r2SCAN+rVV10 predicts that anti-CdCl2-type caesium oxide in R-3m has a density ρ of 4.89 g/cc, an energy relative to competing phases of -151 meV atom⁻¹ and an E_coh per atom of 2.66 eV per atom. In the lab, it shows a density of 4.71 g/cm³ (anti-CdCl2 type, powder, calculated from measured lattice constants, X-ray density) and a cohesive energy of 179 kcal/mol (298 K).